monoclinic InTa2Ti4 (C2/m); DFT (r2SCAN); magnetisation: 0.44 T; spin polarisation at Fermi level: -8 %
tetragonal MoNpCdO6 (P42nm); r2SCAN+U; magnetisation: 0.30 T
Sr5Ir3O12 (P-62m); DFT (r2SCAN); magnetisation: 0.070 T; spin polarisation at Fermi level: -40 %
hexagonal NiCo6As4 (P-6m2); DFT (r2SCAN); magnetisation: 0.20 T; spin polarisation at Fermi level: -29 %
orthorhombic AuNiCuO4 (Imma); r2SCAN+U; magnetisation: 0.29 T; spin polarisation at Fermi level: 60 %
monoclinic CoSr2F6 (P21/c); r2SCAN+U; magnetisation: 0.26 T
Ag3UI2F6 (C2/m); r2SCAN+U; magnetisation: 0.044 T
orthorhombic ordered Ba0.0625Sr0.0625Ca0.875 (Amm2); DFT (r2SCAN); magnetisation: 0.029 T; spin polarisation at Fermi level: 2 %
hexagonal Os2LiK3O9 (P63/mmc); DFT (r2SCAN); magnetisation: 0.12 T; spin polarisation at Fermi level: 100 %
monoclinic Cu2YF6 (C2/m); DFT (r2SCAN); magnetisation: 0.096 T; spin polarisation at Fermi level: -100 %
cubic RhGd (Pm-3m); DFT (r2SCAN); magnetisation: 1.98 T; spin polarisation at Fermi level: 1 % [lab value: RhGd (phase not stated): saturation moment per atom = 3.3 μB (4.2 K)]
orthorhombic GaYLaSi (Amm2); DFT (r2SCAN); magnetisation: 0.072 T; spin polarisation at Fermi level: 21 %
HfCo4Ge2 (P42/mnm); DFT (r2SCAN); magnetisation: 0.79 T; spin polarisation at Fermi level: -27 %
orthorhombic Ga3Y3Si (Imm2); DFT (r2SCAN); magnetisation: 0.052 T; spin polarisation at Fermi level: 8 %
tetragonal RuNiLaP2 (I-4m2); DFT (r2SCAN); magnetisation: 0.076 T; spin polarisation at Fermi level: 48 %
monoclinic PuAl2Br8 (C2/c); r2SCAN+rVV10; magnetisation: 0.19 T